(01-12) surface of α-AlF3 at its pentacoordinate site, reaction Al(acac)* + F* + Hacac(g) → Al(acac)2* + HF(g) at a top Al atom (originally bonded to 5 F), 1.92 nm² surface cell | rev-vdW-DF2//r2SCAN+rVV10 (remark: not checked against measurements; a state may be metastable) | reaction energy of the ligand's uptake: 0.47 eV